r²SCAN+rVV10 gives orthorhombic Cu2MgSe4Si (Pmn2_1) a maximum M2 (longitudinal acoustic mode) of 6.85 10⁻¹⁵ s³/kg, a maximum Brillouin figure of merit n⁷p²/(ρv) of 139 10⁻⁹ m² s/kg, a pressure derivative of the average refractive index (dn/dP) of -0.32 10⁻³ per GPa and a largest stress-optical coefficient of 26.67 per TPa.
r²SCAN+rVV10 gives BiTiNbO6 (P1) a maximum M2 (longitudinal acoustic mode) of 5.04 10⁻¹⁵ s³/kg, a maximum Brillouin figure of merit n⁷p²/(ρv) of 336 10⁻⁹ m² s/kg, a pressure derivative of the average refractive index (dn/dP) of 3.30 10⁻³ per GPa and a largest stress-optical coefficient of 17.31 per TPa.
r²SCAN+rVV10 predicts that double perovskite Ca2MgO6W has a maximum M2 (longitudinal acoustic mode) of 0.40 10⁻¹⁵ s³/kg, a maximum Brillouin figure of merit n⁷p²/(ρv) of 39.3 10⁻⁹ m² s/kg, a pressure derivative of the average refractive index (dn/dP) of 1.34 10⁻³ per GPa and a largest stress-optical coefficient of 3.10 per TPa.
r²SCAN+rVV10 predicts that triclinic Bi3NbO7 (P-1) has a maximum M2 (longitudinal acoustic mode) of 32.30 10⁻¹⁵ s³/kg, a maximum Brillouin figure of merit n⁷p²/(ρv) of 639.5 10⁻⁹ m² s/kg, a pressure derivative of the average refractive index (dn/dP) of 17.40 10⁻³ per GPa and a largest stress-optical coefficient of 12.12 per TPa.
r²SCAN+rVV10 predicts that monoclinic Mg3Se2Te (Cc) has a maximum M2 (longitudinal acoustic mode) of 0.50 10⁻¹⁵ s³/kg, a maximum Brillouin figure of merit n⁷p²/(ρv) of 18.9 10⁻⁹ m² s/kg, a pressure derivative of the average refractive index (dn/dP) of 2.04 10⁻³ per GPa and a largest stress-optical coefficient of 13.03 per TPa.
r²SCAN+rVV10 predicts that cubic S3SeZn4 (P-43m) has a maximum M2 (longitudinal acoustic mode) of 2.73 10⁻¹⁵ s³/kg, a maximum Brillouin figure of merit n⁷p²/(ρv) of 61.0 10⁻⁹ m² s/kg, a pressure derivative of the average refractive index (dn/dP) of -0.17 10⁻³ per GPa and a largest stress-optical coefficient of 19.51 per TPa.
r²SCAN+rVV10 predicts that orthorhombic Dy3GaS6 (Cmc2_1) has a maximum M2 (longitudinal acoustic mode) of 8.97 10⁻¹⁵ s³/kg, a maximum Brillouin figure of merit n⁷p²/(ρv) of 452.8 10⁻⁹ m² s/kg, a pressure derivative of the average refractive index (dn/dP) of 10.61 10⁻³ per GPa and a largest stress-optical coefficient of 5.94 per TPa.
r²SCAN+rVV10 gives Li2BaSiS4 (I-42m) a maximum M2 (longitudinal acoustic mode) of 6.17 10⁻¹⁵ s³/kg, a maximum Brillouin figure of merit n⁷p²/(ρv) of 339.7 10⁻⁹ m² s/kg, a pressure derivative of the average refractive index (dn/dP) of 12.91 10⁻³ per GPa and a largest stress-optical coefficient of 10.1 per TPa.